Simulation summary

HSE06 on r2SCAN geometries gives an In atom (bonded to 4 O; 2.66 Å from the defect) at an O vacancy holding two H (charge +2; as one H on metal and a hydroxyl; the missing O was bonded to 1 In and 3 Zn; nearest metals Zn at 1.9 Å, In at 1.9 Å, Zn at 2.0 Å, Zn at 3.1 Å and Zn at 3.2 Å) in reduced-density amorphous InGaZnO4 (ρ = 4.75 g cm⁻³) (remark: such values missed their lab check, which had only other elements; a learned potential made the glass) a quadrupole coupling C_Q of ¹¹⁵In of -249 MHz.